Cu24Ti3IrMo4Se32 [#8] by r2SCAN meta-GGA -> volume 22.2 Å³ per atom
Ti7Sn4(02-21) [#166], slab: large by RPBE -> E_ads(H) from RPBE -1.12 eV, E_ads(O) from RPBE -3.06 eV, hydrogen adsorption energy minus oxygen adsorption energy calculated with the RPBE functional 1.93 eV
Sc3AgN(103) [#140] by r2SCAN meta-GGA -> work function φ 3.05 eV
Pb5Bi2Te8(0001) [#164] by r2SCAN meta-GGA -> electron affinity (semilocal DFT) 4.32 eV, semi-local DFT ionization potential (IP) 5.20 eV